With r2SCAN, we obtain for KLuO2 [No. 166] a mean electron mass of 0.59 electron masses.
With r2SCAN+rVV10, we obtain for KSbS2 [C2/c] a mean electron mass of 0.61 electron masses.
With r2SCAN, we obtain for RbTlO2 [No. 166] a mean electron mass of 0.31 electron masses.
Calculations on ScOI [C2/m] with r2SCAN+D4 yield a mean electron mass of 1.92 electron masses.